Computed values

compound; symmetry; case; method; remark; defect formation enthalpy ΔH_f [eV]
NbYBe2Si2; P-3m1; neutral Be on the Si site, 24-atom cell, μ_i = μ_i(pure element); PBEsol; doubtful: it includes the strain energy of another functional's geometry; 1.19
Pd2LiSb; Fm-3m; neutral Li on the Pd site, 32-atom cell, μ_i = μ_i(pure element); MACE-MPA-0 (machine-learned potential); -; -0.02